{"formula": "NaAgRuBr6", "sg": "P-31c, no. 163", "xc": "r2SCAN+rVV10", "calculated least direct gap [eV]": 0.31}